DFT results

5-layer stack of BN in Ab Ca Ab Ba Ab stacking, site order: bottom to top, uppercase = anion; r2SCAN+rVV10; fixed lattice constant (a = a_monolayer): 2.498 angstrom
a 5-layer stack of WSe2 in AbA CaC AcA CaC AbA stacking, sites lettered from the bottom, anions in capitals; DFT-LDA (remark: not checked against measurements); fixed lattice constant (a = a_monolayer): 3.252 angstrom; electrostatic potential jump from the vacuum below to the vacuum above: 0.0 mV; out-of-plane dipole moment per unit area P_2D (positive upward): 0.000 pC/m
5-layer stack of MoS2 in AbA BcB CaC AcA CbC stacking, site order: bottom to top, uppercase = anion; optB86b-vdW (remark: not checked against measurements); fixed lattice constant (a = a_monolayer): 3.161 angstrom; layer-layer binding energy per vdW interface: 25.26 meV/Å²; electrostatic potential jump from the vacuum below to the vacuum above: -178.1 mV; out-of-plane dipole moment per unit area P_2D (positive upward): -1.577 pC/m
a 4-layer stack of InSe in AbbA BccB CbbC BccB stacking, sites lettered from the bottom, anions in capitals; DFT-LDA (remark: not checked against measurements); fixed lattice constant (a = a_monolayer): 3.951 angstrom; electrostatic potential jump from the vacuum below to the vacuum above: -13.6 mV; out-of-plane dipole moment per unit area P_2D (positive upward): -0.120 pC/m
a 3-layer stack of WS2 in AbA BcB CaC stacking, sites lettered from the bottom, anions in capitals; r2SCAN+rVV10; fixed lattice constant (a = a_monolayer): 3.173 angstrom; electrostatic potential jump from the vacuum below to the vacuum above: -107.9 mV; out-of-plane dipole moment per unit area P_2D (positive upward): -0.955 pC/m